At the PBEsol on HSE06 geometries level, the Ni(Zr) defect in baddeleyite (zirconium dioxide) (charge +1, spin 1/2, about C1 symmetry, nucleus: Zr with 7 O at 2.04 to 2.26 Å, 4.23 Å from the atom with the most spin) (remark: hardly checked against measurements for such a metal; a lower, rearranged state exists; the isotropic part lacks core polarization) shows an anisotropic component (A∥ − A_iso)/2 of the ⁹¹Zr hyperfine tensor of -0.28 MHz.